Simulation summary

crystal; symmetry; functional; V/N [Å³ per atom]
rhombohedral PdGaO2; R-3m; HSE06 hybrid DFT; 11.3
rhombohedral Mg2ScTaO6; R3; r2SCAN meta-GGA; 11.0
trigonal Pb7Ge4Si; P3m1; r2SCAN meta-GGA; 33.1
tetragonal WGe2; I4/mmm; r2SCAN meta-GGA; 15.1